Simulation summary

We ran PBE+D3 on a freestanding sheet of BiSbTe3 (biaxially strained in plane by +1.5%) (remark: doubtful) and found that its ionization potential (IP) is 4.42 eV.